Within SCAN, CdTe (cadmium(II) telluride) is found to have a computed largest gap near EF of 0.926 eV and a computed occupied-unoccupied gap of 0.926 eV. As measured, it has a band gap of 1.5 eV (sphalerite, at Γ).
Within DFT-PBEsol, an In atom occupying a Mg lattice site (InMg) in MgY₃Zn₄ (R3̄m) (1 in 4) is found to have a N(E) within ~0.4 eV of EF of 0.615 states/eV per atom.
Sb substituting for S in CsIrS2 (P63/mmc) (1 in 16) was studied in TASK (remark: doubtful: the moment doesn't fit the electron count, so bands are partly filled on this k-mesh), where its total spin magnetic moment of the cell equals 0.791 Bohr magnetons and its largest atomic spin magnetic moment equals 0.121 Bohr magnetons.
A (001)-cut slab of MnAsSe (about 8 Å thick (on the ordered crystal's own axes)) was studied in HISS, where its largest atomic spin magnetic moment equals 3.960 Bohr magnetons.
Ba2YPdO6 (Fm-3m) was studied in optB86b-vdW, where its N(E) within ~0.4 eV of EF equals 0.779 states/eV per atom.
A neutral Cu self-interstitial (Cuᵢ) in SrCu₃O₄ (Cmmm) (32-atom cell) was studied in r2SCAN+D3(BJ) (remark: doubtful: the moment doesn't fit the electron count, so bands are partly filled on this k-mesh), where its total spin magnetic moment of the cell equals 4.092 Bohr magnetons and its largest atomic spin magnetic moment equals 0.551 Bohr magnetons.
Within DFT-HSE06, HfSnO₄ (Pmn2₁) is found to have a computed largest gap near EF of 4.057 eV and a computed occupied-unoccupied gap of 4.057 eV.
Sn₂SiGeO₈ (I4̄m2) was studied in SevenNet-0 (machine-learned potential), where its B0 equals 184 GPa.
SnSi₄CGe₄ (I4̄m2) was studied in DFT-PBEsol, where its N(E) within ~0.4 eV of EF equals 0.184 states/eV per atom.
Within DFT-r2SCAN, a Ge atom occupying a Sb lattice site (GeSb) in AuSnSb (F4̄3m) (1 in 8) is found to have a N(E) within ~0.4 eV of EF of 0.393 states/eV per atom.
Within DFT-HSE06, Fe substituting for Ru in TaMoRu3Pt3 (P-6m2) (1 in 9) (remark: doubtful: it includes the strain energy of another functional's geometry) is found to have a substitutional energy of 0.3 eV.
The (11-20) surface of RbPdF6 (R-3m) (3.9 Å film) was studied in DFT-r2SCAN, where its N(E) within ~0.2 eV of EF equals 1.746 states/eV per atom.
Within DFT-PBEsol, a Zn atom occupying an Au lattice site (ZnAu) in BaScAuS₃ (Cmcm) (1 in 6) is found to have a computed largest gap near EF of 1.168 eV and a computed occupied-unoccupied gap of 0.000 eV.
Within DFT-PBEsol, the (110) surface of FeF2 (C2/m) (3.7 Å film) (remark: not the ground state) is found to have a total magnetic moment per atom of 1.3 μB per atom.
A neutral N interstitial (Nᵢ) in HfWZn₄ (F4̄3m) (24-atom cell) was studied in DFT-r2SCAN, where its maximum displacement of a host atom from its unrelaxed position equals 0.328 angstrom.
CaCoPdGe2 (I-4m2) was studied in DFT-HSE06, where its N(E) within ~0.4 eV of EF equals 0.349 states/eV per atom, its spin polarization near the Fermi level equals 2.47 % and its largest atomic spin magnetic moment equals 1.817 Bohr magnetons.